Cs2Rb2PtAg2 in I212121
functional: r²SCAN
magnetic moment per atom: 0.00 μB/atom

thallium mercury bromide Tl3HgBr5 in I4/mcm, no. 140
functional: r2SCAN+rVV10
magnetic moment per atom: 0.00 μB/atom

BaSbS2I in C2/c, no. 15
functional: GGA-PBE
magnetic moment per atom: 0.00 μB/atom

LiBa4N3 in R3m
functional: rev-vdW-DF2
magnetic moment per atom: 0.00 μB/atom

lanthanum iridium silicide La3Ir4Si3 in Cmcm, no. 63
functional: GGA-PBE
magnetic moment per atom: 0.00 μB/atom

praseodymium iron boride Pr5Fe2B6 in R-3m, no. 166
functional: GGA-PBE
remark: 4f moments left out
magnetic moment per atom: 0.05 μB/atom

thallium indium tin sulfide TlInSnS4 in Pmma, no. 51
functional: r²SCAN
magnetic moment per atom: 0.00 μB/atom

Mn3Ca2Sb2O12 in P312, no. 149
functional: r²SCAN
magnetic moment per atom: 0.00 μB/atom